Crystal	Space group	Theory	Result
orthorhombic ZnCuTiZr	Pma2, orthorhombic	r2SCAN	first-neighbor distance r(Ti–Cu) 2.56 Å; first-neighbor distance r(Ti–Zn) 2.71 Å; first-neighbor distance r(Zr–Cu) 2.75 Å
tetragonal Pd₁₂Sc₃Sb	P4/mmm, tetragonal	r2SCAN	first-neighbor distance r(Sc–Pd) 2.77 Å; minimum Pd–Pd interatomic distance 2.80 Å; first-neighbor distance r(Pd–Sb) 2.82 Å
LaPd3B	P4mm	r2SCAN	first-neighbor distance r(Pd–B) 2.17 Å; first-neighbor distance r(La–Pd) 2.93 Å
rhombohedral Nb₃TiZr₃N₈	R-3m, rhombohedral	r2SCAN	first-neighbor distance r(Ti–N) 2.11 Å; first-neighbor distance r(Nb–N) 2.19 Å; first-neighbor distance r(Zr–N) 2.22 Å
rhombohedral AlGa₈Mg₆	R-3, rhombohedral	r2SCAN	minimum Ga–Ga interatomic distance 2.63 Å; first-neighbor distance r(Mg–Ga) 2.76 Å; first-neighbor distance r(Mg–Al) 2.98 Å
SmRu2B2	Fddd	r2SCAN	first-neighbor distance r(Ru–B) 2.06 Å; first-neighbor distance r(Sm–B) 2.84 Å
NiIrF6	P-31c	r²SCAN+U	first-neighbor distance r(Ir–F) 1.95 Å; first-neighbor distance r(Ni–F) 2.00 Å
TlRhF6	C2/m	r²SCAN+rVV10	first-neighbor distance r(Rh–F) 1.96 Å; first-neighbor distance r(Tl–F) 2.16 Å
monoclinic Ga₂Au₂SeS₃	C2, monoclinic	r2SCAN	first-neighbor distance r(Ga–S) 2.30 Å; first-neighbor distance r(Au–S) 2.32 Å; first-neighbor distance r(Ga–Se) 2.39 Å
CaRh4Ga6	P-6m2	r2SCAN	first-neighbor distance r(Rh–Ga) 2.53 Å; first-neighbor distance r(Ca–Ga) 3.10 Å
tetragonal AgK₅I₄	I4/mmm, tetragonal	r²SCAN+rVV10	first-neighbor distance r(K–Ag) 3.46 Å; first-neighbor distance r(K–I) 3.48 Å
tetragonal SbCl₄F	I-4, tetragonal	r²SCAN+rVV10	first-neighbor distance r(Sb–F) 2.10 Å; first-neighbor distance r(Sb–Cl) 2.30 Å